At the r2SCAN-D4//ωB97X-D3(BJ) level, the reactant complex of the gas-phase ligand exchange MoH(O)2Br + BH3 → MoH2(O)2 + BH2Br (singlet) (remark: not checked against measurements) shows a ΔH_298 with respect to the isolated reactants of -151.4 kJ mol⁻¹.
According to r2SCAN, cleavage through a sheet of Ir on Rh sites in the (111) plane of Rh (Fm-3m) (4.0 Ir per nm² or 1 per 4 primitive cells of the plane, neutral cell, cut between atomic planes 2.19 Å apart, with Ir in the crystal before cleaving) has a Bader charge on Ir of -0.15 e and a minimum Ir-Rh distance of 2.687 Å.
According to HISS + one-dimensional multiphonon theory with HSE06 coupling, W on In's site next to interstitial O in InGaZnO4 (P2/m) (with its cations ordered, on the In site with 6 O neighbours at a mean 2.19 Å, net spin 1 μB at charge +2 and 0 μB at charge +1, in a metastable form at charge +2) (remark: one charge is never the lowest (negative U); other routes probably dominate; such values missed their lab check badly, and real capture can be far faster) has an electron-capture cross section of the +2 charge state at 300 K, direct multiphonon process of 2.5e-17 cm² and a direct multiphonon hole capture cross-section at 300 K, charge state +1 of 2.7e-20 cm².
According to HSE06 ΔSCF on r2SCAN+rVV10 geometries, an N atom (in C6H20N4Ta; bonded to 2 H and Ta; accepting an H bond from O) of the adsorbed product of the step O-Ta(NMe2)4* + NH3 → O-Ta(NH2)(NMe2)3* + HNMe2 (earlier: Ta(NMe2)5 binds at O-H and loses NMe2 as HNMe2) on hydroxylated α-cristobalite SiO<sub>2</sub>(101) (single silanols, 4.9 OH/nm²) (coverage = 0.61/nm2) (remark: its lab check passed, but had no case like this; the product may have lower forms) has a BE(N 1s) relative to E<sub>vac</sub> of the surface prior to adsorption (single-line experimental calibration) of 403.53 eV.
At the r2SCAN-D4/SMD//B3LYP-D4 with no outer waters and a literature proton hydration energy level, the solution-phase equilibrium [Fe(H<sub>3</sub>SiO<sub>4</sub>)(H<sub>2</sub>O)<sub>5</sub>]⁺ ⇄ [Fe(H<sub>3</sub>SiO<sub>4</sub>)(OH)(H<sub>2</sub>O)<sub>4</sub>] + H⁺ (solvent: water) (ligand, in any protonation state: silicate) (remark: the same calculation in ωB97M-V/SMD missed its lab check; the method's mean absolute error on like measurements is 4.0 log units) shows an acid dissociation constant (pKa) at 25 °C of 11.0.
According to LAK on r2SCAN geometries, a Zn atom (bonded to 4 O at 1.93 to 2.10 Å) in Ga-Zn-O in the amorphous phase (Ga:Zn at. ratio 1:2) (non-defective cell, melt-quench realization 5) (remark: such values missed their lab check; a learned potential made the glass) has a ⁶⁷Zn C_Q of 36.0 MHz.
At the HSE06 on r2SCAN geometries level, InGaZnO4 (R3m) with V on 11.1% of the Ga sites (1.4×10²¹ cm⁻³) (crystal with Ga and Zn in separate layers, periodic array of neutral dopants, at the undoped r2SCAN lattice, site symmetry m, no spin-orbit coupling) (remark: not checked against measurements; another form is close in energy, and other methods may prefer it) shows a host-core-aligned shift of the valence band maximum (VBM) with doping of 0.031 eV, an unfolded spectral weight of the valence band maximum of 94 %, a V-projected weight of the valence-band edge of 1.0 %, a VB edge exchange splitting (minority spin minus majority spin) of 0.037 eV, a CBM shift upon doping, with host-core alignment of 0.113 eV and a spectral weight retained by the conduction band edge of 98 %.
At the r2SCAN on r2SCAN+rVV10 geometries level, a slab model of the orthorhombic Pca21 HfO<sub>2</sub> (011) surface (free-standing, 8 cation layers) (polar c axis, 37 Å² surface cell with 1 H<sub>2</sub>O adsorbed per face and 1 H⁺ moved from the P+ face to the P− face) (remark: not checked against measurements; the bare film is only metastable) shows a total adsorption energy E<sub>ads</sub> of H<sub>2</sub>O per cell, referenced to the clean film (negative = exothermic) of -4.621 eV.
According to RPBE on r2SCAN geometries, the point defect Mo<sub>i</sub> in NbB<sub>2</sub> (P6/mmm, no. 191) (remark: not checked against measurements; it pushes an atom of B off its site) has a Mo defect formation energy (reference: elemental bulk Mo) of 9.31 eV.
At the HSE06 level, H interstitial adjacent to the In-terminated InAs(001)/HfO<sub>2</sub> interface (1.3 Å into the InAs from interface 1, the upper cation-terminated (001) face of InAs against HfO2, bonded to 1 O at charge +1, bonded to 1 O at charge -1) (remark: one site in one model; one charge is only metastable; its depth differs with its charge; this method missed its lab check) shows an ε(+1/0) − E<sub>VBM</sub>, InAs of 2.52 eV, an E<sub>c</sub> − E(+1/0), InAs of -2.28 eV, a (+1/0) charge transition level above the VBM of amorphous HfO<sub>2</sub> of 5.00 eV and a separation between the amorphous HfO<sub>2</sub> conduction-band edge and the +1/0 trap level, E<sub>C</sub> − E<sub>t</sub> of 0.56 eV.
According to a mean-field microkinetic model on optB88-vdW//rev-vdW-DF2 (worse than guessing on published processes), thermal ALD of CuAl2 on Al-terminated θ-CuAl2(001) from [CuI]3, then Al(N(CH3)2)3, then H2 (doses: 10 Pa for 2 s then 100 Pa for 10 s then 100 Pa for 10 s, with 5 s purges) (remark: this model missed its lab check; growth may be false or begin too cold, as the functionals may put it too far downhill; growth from the precursor alone may be false; saturation is unsure, as dense layers rebuild the surface; unlimited, CVD-like growth from an endless supply of gas, off the film's composition, with solid C favoured; not yet steady) has a net areal density of Al atoms added per cycle at 200 °C of 0.23 atoms/nm² and a net areal density of Cu atoms added per cycle at 200 °C of 3.6 atoms/nm².
According to transition-state theory on rev-vdW-DF2//r2SCAN+rVV10, the etch step (*GeH)(*Si)2Si(OH) + H2O(g) + H2O(g) → (*Si)2Si(OH)2 + *GeH2 + H2O(g) (H2O breaking the Si-Ge dimer bond, with a second H2O as the proton's relay) on Si<sub>0.5</sub>Ge<sub>0.5</sub>(100) surface with OH on the Si atom and H on the Ge atom of every dimer, on alternating sides of the dimer row (Si site, nearest neighbors before the step: O 1.66 Å, Si 2.35 Å, Si 2.36 Å, Ge 2.47 Å, bond broken: 2.47 Å, cell area: 1.22 nm²) (remark: r2SCAN+rVV10 missed its lab check on barriers; one random arrangement of the alloy) has a decadic logarithm of the barrier-crossing rate constant in s⁻¹ from the adsorbed state at 25 °C of -5.8, a decadic logarithm of the barrier-crossing rate constant in s⁻¹ from the adsorbed state at 250 °C of 1.3 and a decadic logarithm of the barrier-crossing rate constant in s⁻¹ from the adsorbed state at 600 °C of 5.1.